Calculated properties

At the r²SCAN level, La$_{4}$Sn$_{2}$P in C2/m shows a stiffness coefficient c$_{44}$ of 40.1 GPa, a stiffness coefficient c$_{55}$ of 25.7 GPa, a stiffness coefficient c$_{66}$ of 39.0 GPa, a stiffness coefficient c$_{15}$ of 4.1 GPa, a stiffness coefficient c$_{25}$ of 0.9 GPa and a stiffness coefficient c$_{35}$ of -2.6 GPa.

According to r²SCAN, WRu$_{3}$ in Imm2 has a stiffness coefficient c$_{44}$ of 183 GPa, a stiffness coefficient c$_{55}$ of 160 GPa and a stiffness coefficient c$_{66}$ of 169 GPa.

According to r²SCAN, FeCo$_{4}$Ge in C2/m has a stiffness coefficient c$_{44}$ of 130 GPa, a stiffness coefficient c$_{55}$ of 99.6 GPa, a stiffness coefficient c$_{66}$ of 140 GPa, a stiffness coefficient c$_{15}$ of -37.7 GPa, a stiffness coefficient c$_{25}$ of 2.2 GPa and a stiffness coefficient c$_{35}$ of 41.9 GPa.

According to r2SCAN+rVV10, Ba2Mg2P3 in C2/m has a stiffness coefficient c$_{11}$ of 111 GPa, a stiffness coefficient c$_{12}$ of 24.3 GPa, a stiffness coefficient c$_{13}$ of 24.8 GPa, a stiffness coefficient c$_{22}$ of 99.5 GPa, a stiffness coefficient c$_{23}$ of 32.0 GPa and a stiffness coefficient c$_{33}$ of 87.6 GPa.

According to r2SCAN+U, CaV2O5 in Cmcm (remark: elastically unstable) has a stiffness coefficient c$_{11}$ of 148 GPa, a stiffness coefficient c$_{12}$ of 50.2 GPa, a stiffness coefficient c$_{13}$ of 87.8 GPa, a stiffness coefficient c$_{22}$ of 123 GPa, a stiffness coefficient c$_{23}$ of 63.0 GPa and a stiffness coefficient c$_{33}$ of 161 GPa.

At the r2SCAN+rVV10 level, C$_{10}$H$_{18}$O$_{4}$Sn$_{2}$ in P$\bar{1}$ shows a stiffness coefficient c$_{45}$ of 6.8 GPa, a stiffness coefficient c$_{46}$ of 2.1 GPa and a stiffness coefficient c$_{56}$ of 4.6 GPa.

According to r2SCAN+rVV10, BaSrMgP$_{2}$ in Cmc2$_{1}$ has a stiffness coefficient c$_{44}$ of 26.8 GPa, a stiffness coefficient c$_{55}$ of 36.4 GPa and a stiffness coefficient c$_{66}$ of 37.8 GPa.

At the r²SCAN level, Sc$_{5}$ZrZn$_{6}$ in Cmmm shows a stiffness coefficient c$_{11}$ of 170 GPa, a stiffness coefficient c$_{12}$ of 17.6 GPa, a stiffness coefficient c$_{13}$ of 71.8 GPa, a stiffness coefficient c$_{22}$ of 172 GPa, a stiffness coefficient c$_{23}$ of 69.7 GPa and a stiffness coefficient c$_{33}$ of 118 GPa.

According to r2SCAN+rVV10, C$_{11}$H$_{12}$N$_{2}$O in P2$_{1}$ has a stiffness coefficient c$_{46}$ of -0.1 GPa.

At the r²SCAN level, SrAg$_{2}$Se$_{2}$ in I4/mmm shows a stiffness coefficient c$_{11}$ of 100 GPa, a stiffness coefficient c$_{12}$ of 31.3 GPa, a stiffness coefficient c$_{13}$ of 35.6 GPa, a stiffness coefficient c$_{33}$ of 104 GPa, a stiffness coefficient c$_{44}$ of 8.6 GPa and a stiffness coefficient c$_{66}$ of 22.5 GPa.

At the r²SCAN level, Au$_{2}$Ga$_{2}$Al in P6$_{3}$/mmc shows a stiffness coefficient c$_{11}$ of 127 GPa, a stiffness coefficient c$_{12}$ of 109 GPa, a stiffness coefficient c$_{13}$ of 62.1 GPa, a stiffness coefficient c$_{33}$ of 236 GPa and a stiffness coefficient c$_{44}$ of 45.3 GPa.

According to r²SCAN, Ni7Cu in Fm-3m has a stiffness coefficient c$_{11}$ of 285 GPa, a stiffness coefficient c$_{12}$ of 177 GPa and a stiffness coefficient c$_{44}$ of 140 GPa.

At the r2SCAN+rVV10 level, MnTeSe$_{4}$ in C2/m shows a stiffness coefficient c$_{11}$ of 39.9 GPa, a stiffness coefficient c$_{12}$ of 14.0 GPa, a stiffness coefficient c$_{13}$ of 30.0 GPa, a stiffness coefficient c$_{22}$ of 101 GPa, a stiffness coefficient c$_{23}$ of 28.4 GPa and a stiffness coefficient c$_{33}$ of 67.1 GPa.

According to r²SCAN, Ca$_{2}$NiCuGa in Imm2 has a stiffness coefficient c$_{44}$ of 27.2 GPa, a stiffness coefficient c$_{55}$ of 45.9 GPa and a stiffness coefficient c$_{66}$ of 18.5 GPa.

According to r²SCAN, LaCo$_{2}$GeP in I4mm has a stiffness coefficient c$_{11}$ of 245 GPa, a stiffness coefficient c$_{12}$ of 56.6 GPa, a stiffness coefficient c$_{13}$ of 79.6 GPa, a stiffness coefficient c$_{33}$ of 125 GPa, a stiffness coefficient c$_{44}$ of 91.8 GPa and a stiffness coefficient c$_{66}$ of 74.4 GPa.

According to r²SCAN, Ti$_{6}$PdN in P$\bar{1}$ has a stiffness coefficient c$_{44}$ of 68.3 GPa, a stiffness coefficient c$_{55}$ of 56.9 GPa, a stiffness coefficient c$_{66}$ of 47.9 GPa, a stiffness coefficient c$_{14}$ of -1.8 GPa, a stiffness coefficient c$_{15}$ of 8.6 GPa and a stiffness coefficient c$_{16}$ of 14.5 GPa.

At the r2SCAN+rVV10 level, C12H10CdN2O8 in P2/c shows a stiffness coefficient c$_{44}$ of 11.6 GPa, a stiffness coefficient c$_{55}$ of 13.5 GPa, a stiffness coefficient c$_{66}$ of 13.9 GPa, a stiffness coefficient c$_{15}$ of 9.0 GPa, a stiffness coefficient c$_{25}$ of 5.4 GPa and a stiffness coefficient c$_{35}$ of -7.3 GPa.

At the r2SCAN+rVV10 level, Zr$_{2}$TaSe$_{6}$ in C2/m shows a stiffness coefficient c$_{46}$ of 20.0 GPa.

At the r2SCAN+rVV10 level, K4(CO3)2·3H2O in C2/c shows a stiffness coefficient c$_{11}$ of 52.0 GPa, a stiffness coefficient c$_{12}$ of 31.9 GPa, a stiffness coefficient c$_{13}$ of 20.4 GPa, a stiffness coefficient c$_{22}$ of 52.7 GPa, a stiffness coefficient c$_{23}$ of 30.5 GPa and a stiffness coefficient c$_{33}$ of 71.7 GPa.

According to r²SCAN, La$_{2}$Pd$_{2}$Cu in Immm has a stiffness coefficient c$_{44}$ of 7.9 GPa, a stiffness coefficient c$_{55}$ of 11.0 GPa and a stiffness coefficient c$_{66}$ of 36.0 GPa.

At the r²SCAN level, Ta$_{4}$FeRh in P4/mcc shows a stiffness coefficient c$_{11}$ of 309 GPa, a stiffness coefficient c$_{12}$ of 186 GPa, a stiffness coefficient c$_{13}$ of 159 GPa, a stiffness coefficient c$_{33}$ of 387 GPa, a stiffness coefficient c$_{44}$ of 62.2 GPa and a stiffness coefficient c$_{66}$ of 54.6 GPa.

At the r²SCAN level, Sr$_{2}$CuRhO$_{5}$ in Cmc2$_{1}$ shows a stiffness coefficient c$_{44}$ of 47.2 GPa, a stiffness coefficient c$_{55}$ of 58.9 GPa and a stiffness coefficient c$_{66}$ of 55.7 GPa.

According to r²SCAN, YRhCu in Cmcm has a stiffness coefficient c$_{11}$ of 170 GPa, a stiffness coefficient c$_{12}$ of 96.2 GPa, a stiffness coefficient c$_{13}$ of 107 GPa, a stiffness coefficient c$_{22}$ of 174 GPa, a stiffness coefficient c$_{23}$ of 85.7 GPa and a stiffness coefficient c$_{33}$ of 158 GPa.

According to r²SCAN, CuMg$_{2}$TeO$_{6}$ in P1 has a stiffness coefficient c$_{45}$ of 1.2 GPa, a stiffness coefficient c$_{46}$ of -2.8 GPa and a stiffness coefficient c$_{56}$ of -6.4 GPa.